First-principles data

At the r2SCAN meta-GGA level, La2IrPdC (P4/mmm) shows a R(450 nm) of 50 %, a R(550 nm) of 51 %, a R(633 nm) of 54 % and a R(650 nm) of 55 %.

At the r2SCAN meta-GGA level, Ca3YHf2As6 (C2/m) shows a R(450 nm) of 30 %, a R(550 nm) of 41 %, a R(633 nm) of 40 % and a R(650 nm) of 40 %.

At the r2SCAN meta-GGA level, Pd2AgTl (P4/mmm) shows a R(450 nm) of 56 %, a R(550 nm) of 64 %, a R(633 nm) of 63 % and a R(650 nm) of 63 %.

At the r2SCAN meta-GGA level, YScRuIr (F-43m) shows a R(450 nm) of 36 %, a R(550 nm) of 40 %, a R(633 nm) of 54 % and a R(650 nm) of 56 %.

According to r2SCAN+rVV10, La4RhPtBr2 (P2/m) has a R(450 nm) of 32 %, a R(550 nm) of 30 %, a R(633 nm) of 30 % and a R(650 nm) of 33 %.

According to r2SCAN meta-GGA, Ir4ZnAl3 (Pmmm) has a R(450 nm) of 42 %, a R(550 nm) of 44 %, a R(633 nm) of 46 % and a R(650 nm) of 46 %.

At the r2SCAN meta-GGA level, Nb12RuSn3 (Pmmm) shows a R(450 nm) of 56 %, a R(550 nm) of 61 %, a R(633 nm) of 65 % and a R(650 nm) of 66 %.

At the r2SCAN meta-GGA level, W2MoCr (P4/mmm) shows a R(450 nm) of 59 %, a R(550 nm) of 57 %, a R(633 nm) of 54 % and a R(650 nm) of 55 %.

At the r2SCAN meta-GGA level, Sr3Al2Si3 (Cmcm) shows a R(450 nm) of 41 %, a R(550 nm) of 43 %, a R(633 nm) of 41 % and a R(650 nm) of 41 %.

According to r2SCAN meta-GGA, RuPt6Zn (P4/mmm) has a R(450 nm) of 67 %, a R(550 nm) of 70 %, a R(633 nm) of 70 % and a R(650 nm) of 70 %.

According to r2SCAN meta-GGA, La3Mg4Rh4 (Immm) has a R(450 nm) of 56 %, a R(550 nm) of 59 %, a R(633 nm) of 61 % and a R(650 nm) of 60 %.

According to r2SCAN meta-GGA, Mg5InSn4 (P4/mmm) has a R(450 nm) of 71 %, a R(550 nm) of 63 %, a R(633 nm) of 92 % and a R(650 nm) of 94 %.

According to r2SCAN meta-GGA, Ca2Pd4AgSb3 (P-4m2) has a R(450 nm) of 38 %, a R(550 nm) of 48 %, a R(633 nm) of 55 % and a R(650 nm) of 56 %.

At the r2SCAN meta-GGA level, Ca3Cu4Ga2 (C2/m) shows a R(450 nm) of 61 %, a R(550 nm) of 68 %, a R(633 nm) of 63 % and a R(650 nm) of 63 %.

According to r2SCAN meta-GGA, Pd5Au6 (Cmmm) has a R(450 nm) of 51 %, a R(550 nm) of 57 %, a R(633 nm) of 60 % and a R(650 nm) of 61 %.

At the r2SCAN meta-GGA level, FePtAl2 (P4/mmm) shows a R(450 nm) of 44 %, a R(550 nm) of 50 %, a R(633 nm) of 45 % and a R(650 nm) of 44 %.

According to r2SCAN meta-GGA, Ag2Au3Zn2 (Immm) has a R(450 nm) of 61 %, a R(550 nm) of 66 %, a R(633 nm) of 76 % and a R(650 nm) of 76 %.

At the r2SCAN meta-GGA level, Mg3Pd4Sn2 (P-3m1) shows a R(450 nm) of 40 %, a R(550 nm) of 35 %, a R(633 nm) of 53 % and a R(650 nm) of 62 %.

At the r2SCAN meta-GGA level, LaPdGa2Al (I-4m2) shows a R(450 nm) of 50 %, a R(550 nm) of 49 %, a R(633 nm) of 50 % and a R(650 nm) of 50 %.

At the r2SCAN meta-GGA level, MoPd9Cu2 (P4/mmm) shows a R(450 nm) of 66 %, a R(550 nm) of 65 %, a R(633 nm) of 68 % and a R(650 nm) of 68 %.

At the r2SCAN meta-GGA level, Y8Si3PS4 (R-3m) shows a R(450 nm) of 31 %, a R(550 nm) of 34 %, a R(633 nm) of 37 % and a R(650 nm) of 37 %.

According to r2SCAN meta-GGA, Ni3Ga4 (Ia-3d) has a R(450 nm) of 44 %, a R(550 nm) of 45 %, a R(633 nm) of 51 % and a R(650 nm) of 53 %.

According to r2SCAN meta-GGA, CuAu3Ge (P21/m) has a R(450 nm) of 62 %, a R(550 nm) of 65 %, a R(633 nm) of 68 % and a R(650 nm) of 68 %.

At the r2SCAN meta-GGA level, Y6P2TeSe3 (C2/m) shows a R(450 nm) of 19 %, a R(550 nm) of 12 %, a R(633 nm) of 34 % and a R(650 nm) of 39 %.

According to r2SCAN meta-GGA, MgPd2In (P4/mmm) has a R(450 nm) of 39 %, a R(550 nm) of 54 %, a R(633 nm) of 76 % and a R(650 nm) of 79 %.

At the r2SCAN+rVV10 level, NbNi2Se3 (P21/m) shows a R(450 nm) of 42 %, a R(550 nm) of 39 %, a R(633 nm) of 39 % and a R(650 nm) of 39 %.

At the r2SCAN meta-GGA level, TaPd9Sn2 (P4/mmm) shows a R(450 nm) of 57 %, a R(550 nm) of 64 %, a R(633 nm) of 64 % and a R(650 nm) of 64 %.

At the r2SCAN meta-GGA level, Pd5Au2Ga (I4/mmm) shows a R(450 nm) of 57 %, a R(550 nm) of 64 %, a R(633 nm) of 67 % and a R(650 nm) of 68 %.

At the r2SCAN+rVV10 level, PtTe5 (P2/m) shows a R(450 nm) of 67 %, a R(550 nm) of 67 %, a R(633 nm) of 70 % and a R(650 nm) of 71 %.

According to r2SCAN meta-GGA, Ti3Ru4Al (I4/mmm) has a R(450 nm) of 58 %, a R(550 nm) of 59 %, a R(633 nm) of 56 % and a R(650 nm) of 56 %.

At the r2SCAN meta-GGA level, ScPd2Si (Pnma) shows a R(450 nm) of 45 %, a R(550 nm) of 50 %, a R(633 nm) of 54 % and a R(650 nm) of 54 %.

At the r2SCAN meta-GGA level, Pd12CuB4 (Im-3) shows a R(450 nm) of 46 %, a R(550 nm) of 57 %, a R(633 nm) of 57 % and a R(650 nm) of 57 %.